Task: estimate the RPBE result for C at the Σ9 (114)[1-10] symmetric tilt grain boundary in bcc W (one solute atom per 0.85 nm²) (remark: the same calculation in r2SCAN missed its lab check).
Answer: segregation energy from an interstitial site in bulk W (negative if bound) (most stable site) -2.90 eV